Computed values

Calculations on Li2Mg27Zn8Hf2O40 (space group #1) with DFT-r2SCAN yield a formation energy of -2.64 eV per atom. With r²SCAN+rVV10, we obtain for Ag4Bi7As8 (space group #11) a formation energy of 0.01 eV per atom. Calculations on CsThHf4Zr4N10 (space group #164) with DFT-r2SCAN yield a formation energy of -1.73 eV per atom. With HSEsol, we obtain for Ba16Ag15Sb15PH (space group #38) a formation energy of -0.91 eV per atom. With DFT-r2SCAN, we obtain for magnesium orthotellurate (space group #148) a formation energy of -2.34 eV per atom. Calculations on ordered Sn0.75Ge0.25S2 (space group #166) with r²SCAN+rVV10 yield a formation energy of -0.44 eV per atom. With DFT-r2SCAN, we obtain for KMo14Se4 (space group #123) a formation energy of -0.16 eV per atom. Calculations on V2W3MoO17 (space group #2) with DFT-r2SCAN yield a formation energy of -2.25 eV per atom. With r²SCAN+rVV10, we obtain for CH2BPS (space group P3m1) a formation energy of -0.13 eV per atom. With DFT-r2SCAN, we obtain for Ni2Pd6CuAu3Al6 (space group #8) a formation energy of -0.61 eV per atom. Calculations on BaLa2V2O7 (space group I4/mmm) with DFT-r2SCAN yield a formation energy of -3.23 eV per atom. With DFT-r2SCAN, we obtain for La8LuSc7SbAsSe12S8Br2 (space group #1) a formation energy of -2.16 eV per atom. With revTPSS, we obtain for BaPt4 (space group #166) a formation energy of -0.47 eV per atom. Calculations on BaCo3N2 (space group #164) with DFT-r2SCAN yield a formation energy of -0.13 eV per atom. Calculations on Cs2NaCrF6 (space group R-3m) with r²SCAN+U yield a formation energy of -3.14 eV per atom. With DFT-PBEsol, we obtain for KSiTe2 (space group P-421c) a formation energy of -0.46 eV per atom.